DFT results

Compound & Method & Remark & Energy released upon reaction with solid Ni [eV per Ni atom] \\
\hline
delta-NW & r²SCAN & the crystal is unstable & 0.72 \\